| Formula | Case | Method | Remark | Energy relative to the polar Pca21 film [meV per formula unit] |
|---|---|---|---|---|
| ZrO₂ + 6.25 at.% Ti (cation basis), orthorhombic Pbca, antipolar | clamped to the polar phase's (001) plane at 0% biaxial strain, in its own lowest orientation, one quasi-random Zr30Ti2O64 cell | PBEsol | not checked against measurements | -7.1 |
| HfO₂ in the tetragonal P42/nmc phase | clamped to the polar phase's (111) plane at 0% biaxial strain, in its own lowest orientation | LDA | the same calculation in r2SCAN+rVV10 missed its lab check | 69.6 |